Computed values

formula; symmetry; system; functional; remark; highest optical phonon frequency at Γ [cm-1]
ScAgSeTe; R3̄m; at 0.5 GPa; PBEsol; without LO-TO splitting; 225